Computed values

| formula | symmetry | system | functional | remark | average electron effective mass [m_0] |
|---|---|---|---|---|---|
| SnCdZn2O4 | Pm | - | optB88-vdW | - | 0.83 |
| Mg5Hg2O7 | R-3m | - | PBEsol | - | 0.25 |
| K2SnCl6 | Fm-3m | - | r2SCAN | - | 0.41 |
| WMo3S8 | P-6m2 | -2% equibiaxial strain in (0001) | GFN1-xTB (tight binding) | doubtful: it relaxed to a cell whose proportions differ from the given one's by over 8% | 1.21 |
| In2Ga3P3As2 | Cm | - | LDA | doubtful: the gap is so narrow that the bands may be inverted | 0.02 |
| SnSi4C5 | R3m | under uniaxial strain of +1.6% in the [0001] direction, other dimensions fixed | GFN1-xTB (tight binding) | - | 0.63 |
| Be2ScN2Cl | P-6m2 | - | PBE | doubtful: the gap is so narrow that the bands may be inverted | 1.17 |
| Ga2BP3 | Imm2 | -1.5% equibiaxial strain in (001) | RPBE | - | 0.30 |
| Ga2AlAs3 | P3m1 | +2.4% biaxial strain in the (0001) plane, other dimensions held | PBEsol | - | 0.03 |
| InAlS3 | Cm | - | vdW-DF-cx | - | 0.40 |
| Sr3P4 | Fdd2 | - | PBEsol | doubtful | 0.74 |
| Ba3SrTa2O9 | P-3m1 | +1.6% biaxial (11-20) strain at constant perpendicular cell length | PBEsol | - | 0.74 |
| Li4AgF5 | R-3m | - | r2SCAN | - | 1.71 |
| ScPbAsI2 | P-6m2 | - | rVV10 | - | 0.97 |
| InGa3P4 | R3m | uniaxial strain ∥ [1-100]: +2.4% | LDA | - | 0.12 |
| GaAl2P3 | P3m1 | -1.5% biaxial (11-20) strain at constant perpendicular cell length | PBEsol | - | 0.33 |
| Sc2GaAlO6 | P-6m2 | at 16 GPa | LDA | - | 0.63 |
| Mo2Se3Te | P3m1 | -1.2% equibiaxial strain in (0001) | PBE+D3(BJ) | - | 0.56 |
| M'-YTaO4 | P2/c | -3.6% biaxial strain in the (001) plane | PBEsol | doubtful | 1.91 |
| Ca2H3NO6 | P-62m | - | PBEsol | - | 1.83 |
| Sn3Ge3Si6N16 | P1 | - | SCAN | - | 0.34 |
| SnPtS2Se2 | - | two-dimensional crystal, +2.4% in-plane biaxial strain | PW91 | - | 0.56 |
| NaBiF2I2 | P4mm | - | PBE | - | 0.32 |
| rocksalt LiCl | Fm-3m | -2% equibiaxial strain in (001) | LDA | - | 0.47 |
| InScO3 | C2/m | constrained to the InGaO3 lattice | PBEsol | - | 0.43 |
| In6Te2Se3S | Cm | - | PBE+D3(BJ) | - | 0.08 |
| MgPbO2 | P4mm | - | vdW-DF-cx | doubtful: it relaxed to a cell whose proportions differ from the given one's by over 8% | 0.52 |
| AlB2N3 | Cmc2_1 | under an applied pressure of 16 GPa | optB88-vdW | - | 0.89 |
| Na4SeSO8 | F222 | -1.2% uniaxial strain along [100] | PBEsol | - | 0.66 |
| AuAgO8Cl2 | R3m | constrained to the AuAgO8Br2 lattice | PBE+D3(BJ) | - | 0.51 |
| MgZnO2 | R-3m | -1.2% uniaxial strain along [0001] | r2SCAN | - | 0.29 |
| CdSnO2 | P4mm | - | LDA | - | 0.32 |